{"formula": "amorphous In-Zn-O with In:Zn = 2:1", "case": "O atom (bonded to 4 In; 3.86 Å from the defect) at interstitial H (charge -1; as a hydroxyl; nearest metals Zn at 2.4 Å, In at 2.6 Å, In at 2.7 Å, Zn at 2.8 Å and In at 2.9 Å)", "xc": "HSE06 on r2SCAN geometries", "remark": "such values missed their lab check; a learned potential made the glass; it may ionize in a larger cell; metals trap two of the electrons, and in HSE06 such forms are almost never as stable as charge +1; includes a lasting rearrangement of the glass", "quadrupole coupling C_Q of ¹⁷O [MHz]": -3.11}